Calculated properties

Compound; Symmetry; Functional; hot-electron lifetime at 2 eV (G0W0) [fs]; λ_IMFP of electrons at an energy of 2 eV (G0W0) [nm]; λ_IMFP of electrons at an energy of 5 eV (G0W0) [nm]; G0W0 hole lifetime at 2 eV [fs]; G0W0 hole inelastic mean free path at 2 eV [nm]
Sc5GeS4; I4/m, tetragonal; G0W0@r2SCAN; 3.0; 0.6; 0.4; 10.0; 2.4
SrPtCd; Pnma, orthorhombic; G0W0@r2SCAN; 5.1; 2.0; 0.7; 13.2; 1.6
Mg2Cu3Si; P63/mmc; G0W0@r2SCAN; 14.8; 9.4; 2.4; 12.8; 5.11
L12 Ni3Ge; Pm-3m, cubic; G0W0@r2SCAN; 7.4; 7.0; 1.9; 2.2; 0.4